Computed values

Compound & System & Functional & Remark & Energy relative to the polar Pca21 phase [meV per formula unit] \\
\hline
monoclinic (P21/c) Hf0.5Zr0.5O2 with Se on 1.56% of the anion sites & stress-free, one quasi-random Hf16Zr16O63Se cell & DFT-PBEsol & not checked against measurements & -59.6 \\